crystal	space group	method	remark	top zone-centre optical mode [cm⁻¹]
AlGaO3	Cm	DFT-PBE	without LO-TO splitting	759